Computed values

Q: What does DFT-r2SCAN give for a Ga dangling bond (backed by two As and one O) with Mg in place of the Ga near the interface of Al2O3 on Ga-terminated GaAs(001) (GaAs side, 0.7 Å from interface 1, i.e. the upper (001) face of GaAs with cation termination meeting Al2O3) (remark: one site in one model; a metastable level in HSE06; the defect moves or rebonds away from this site; the same calculation in HSE06 missed its lab check)?
A: The +2/+1 trap level above the GaAs valence band edge is 0.02 eV.